Cd2Hg2SSe3 [P3m1], (11-20) surface, 4.3 Å film; HISS; ionisation energy 6.6 eV
Ruddlesden-Popper Sr2TiO4 [I4/mmm], (100) surface, 3.9 Å film; r2SCAN; ionisation energy 4.3 eV
Cd3HgO4 [Pmn21], (110) surface, 9.6 Å film; LDA; ionisation energy 6.3 eV
Ca$_2$HgI$_4$ [No. 166], 2D slab, 2 ML; rVV10; ionisation energy 6.2 eV
CuGaOS [No. 14], (110) facet, slab thickness = 8.9 Å; rMS-RPBEl; ionisation energy 5.0 eV
Hf2ZrS2Se4, sheet; PBEsol; ionisation energy 5.7 eV
YTlGeBr6 [P312], (11-20) surface, 3.6 Å film; PBEsol (remark: doubtful: the cell's symmetry or starting geometry may have kept it from a lower structure); ionisation energy 6.3 eV
ZrTiI$_4$, 2D slab; r2SCAN; ionisation energy 4.3 eV
Hg$_2$Zn$_2$S$_3$Se [No. 8], (010) facet, slab thickness = 4.0 Å; PBEsol; ionisation energy 5.9 eV
Ba$_2$BiNbO$_6$ [No. 12], (010) facet, slab thickness = 6.0 Å; r2SCAN+rVV10; ionisation energy 5.6 eV
Cu$_2$ZnI$_4$ [No. 121], (101) facet, slab thickness = 10.6 Å; PBEsol; ionisation energy 5.2 eV
BaS$_3$ [No. 41], (100) facet, slab thickness = 10.3 Å; HSE06; ionisation energy 4.9 eV
BeCN$_2$ [No. 122], (110) facet, slab thickness = 8.1 Å; PBEsol; ionisation energy 6.6 eV
Pb$_2$CdSnTe$_4$ [No. 99], (110) facet, slab thickness = 9.5 Å; r2SCAN; ionisation energy 4.3 eV
SiP, sheet; vdW-DF3-opt1; ionisation energy 6.2 eV
perovskite BaHfS$_3$, (001) facet, slab thickness = 3.5 Å; r2SCAN; ionisation energy 4.9 eV
PbF$_3$ [No. 225], (001) facet, slab thickness = 13.5 Å; PBEsol; ionisation energy 8.3 eV
pyrite-type SiN$_2$, (110) facet, slab thickness = 4.7 Å; r2SCAN; ionisation energy 5.3 eV
HfO$_2$ [No. 29], (110) facet, slab thickness = 10.9 Å; PBEsol; ionisation energy 5.7 eV
Ga$_2$AlP$_3$ [No. 9], (010) facet, slab thickness = 17.3 Å; PBEsol; ionisation energy 5.4 eV
Ra$_2$CaSeO$_6$ [No. 225], (110) facet, slab thickness = 11.7 Å; HSE06; ionisation energy 5.8 eV
KCd$_2$F$_5$ [No. 71], (100) facet, slab thickness = 8.7 Å; r2SCAN+D3(BJ)-ATM; ionisation energy 7.2 eV
orthorhombic SiAs2 [Pbam], sheet, 1 layer; rVV10; ionisation energy 5.3 eV
Pb$_3$S$_2$I$_2$, slab cut parallel to the (110) plane, roughly 12 angstroms thick, using the ordered phase's crystallographic axes, outermost lead atoms replaced by tin; PBEsol; ionisation energy 5.6 eV
KCdAs [No. 129], (100) facet, slab thickness = 9.0 Å; HSE06; ionisation energy 3.5 eV
Tl$_2$Cu$_2$GeTe$_4$ [No. 42], (110) facet, slab thickness = 12.4 Å; r2SCAN; ionisation energy 5.0 eV
AgCd$_2$AlS$_4$ [No. 121], (100) facet, slab thickness = 11.5 Å; PBEsol; ionisation energy 6.3 eV
Y$_2$ScAlO$_6$ [No. 148], (11-20) facet, slab thickness = 5.5 Å; PBEsol; ionisation energy 6.1 eV
F6Na2Th(10-10) surface [P321, no. 150], t_film = 5.2 Å; PBEsol; ionisation energy 7.6 eV
AgSbS [No. 62], (100) facet, slab thickness = 6.2 Å; mBEEF; ionisation energy 5.0 eV
Sr$_2$PtH$_6$ [No. 64], (110) facet, slab thickness = 7.7 Å; optB88-vdW; ionisation energy 3.9 eV
Cs$_2$SrSn$_2$S$_4$ [No. 12], (110) facet, slab thickness = 7.9 Å; HSE06; ionisation energy 4.2 eV